With DFT-r2SCAN, we obtain for a tetragonal Mg₂MnPd₆(301) slab in P4₂/mnm, no. 136 a surface energy of 1.37 J m-2.
With DFT-PBEsol, we obtain for Ba2NiGa in R3m a density of 4.90 g/cm^3, an energy relative to competing phases of 23 meV atom⁻¹ and a N(EF) of 1.08 per eV per atom.
With DFT-r2SCAN, we obtain for cubic Li₃VS₄ in P4̄3m, no. 215 an enthalpy of formation of -1.26 eV per atom.
With r2SCAN+rVV10, we obtain for triclinic La₂B₄O₉ in P1̄, no. 2 a theoretical smallest direct gap of 5.38 eV.
With DFT-r2SCAN, we obtain for a cubic HfMnCo₄(210) slab in F4̄3m, no. 216 a work function Φ of 3.91 eV.
With phonons alone in r2SCAN, at 300 K, we obtain for monoclinic Sc₆AsS₃ in C2/m, no. 12 (spin-orbit: if heavy) a ρph(300 K) of 34.45 micro-ohm cm and a r2SCAN electron mean free path at 300 K, including any spin-orbit correction of 8.7 nm.
Calculations on Ni2Te3O8 in C2/c with r2SCAN+U yield an elastic shear modulus of 38 GPa and a Young's modulus E of 94 GPa.
With DFT-r2SCAN, we obtain for a monoclinic Mg₂Sn₂As₃P(301̄) slab in C2, no. 5 a surface energy of 0.71 J m-2.
Calculations on schiavinatoite (NbBO₄) with Boltzmann equation in r2SCAN yield a relative coherence contribution to the lattice thermal conductivity at 300 K (BTE, r2SCAN) of 1.22 %, a κL anisotropy (max/min) at 300 K from the r²SCAN phonon BTE of 1.34, a smallest principal value of the lattice thermal conductivity tensor at 300 K from the Boltzmann transport equation with r²SCAN of 34.50 W/m-K, an average phonon broadening relative to mode frequency at 300 K from the BTE with the r2SCAN functional of 0.65 %, a κl,avg (300 K, phonon BTE, r2SCAN) of 38.40 W/m-K and a mean phonon thermal conductivity κph at 300 K and 20 nm grain size calculated with the r2SCAN functional of 9.75 W/m-K.
With DFT-r2SCAN, we obtain for hexagonal YMg₃Ga₂ in P6/mmm, no. 191 a ρ0λ of 12.6 10⁻¹⁶ Ω m², a minimum ρλ over the transport axes of 11.9 10⁻¹⁶ Ω m², a worst-axis ρλ product of 14.1 10⁻¹⁶ Ω m² and a degree of current spin polarization (negative when minority-spin dominated) of 0.00 %.
Calculations on tetragonal TiNiIr₂ in P4/mmm, no. 123 with the Boltzmann equation for a metal (on r2SCAN's electron-phonon coupling, with PBEsol's spin-orbit correction) yield a r2SCAN electron mean free path at 300 K, including any spin-orbit correction of 9.0 nm, an intrinsic (phonon-limited) resistivity ρe-ph at T = 300 K (r²SCAN plus SOC correction, if any) of 12.96 micro-ohm cm, a r2SCAN square-wire resistivity ρ (w = 8 nm, T = 300 K, any SOC correction included) of 21.0 micro-ohm cm, an electron Drude lifetime τD at T = 300 K from r2SCAN, with spin–orbit correction if any of 15.3 fs, a ratio of the largest to the smallest principal resistivity of 1.69 and a ρel-ph (T = 300 K, lowest-resistivity direction) of 11.20 micro-ohm cm.
With DFT-r2SCAN, we obtain for Tm2GaSi in P21/m a mean atomic volume of 21.5 A^3/atom.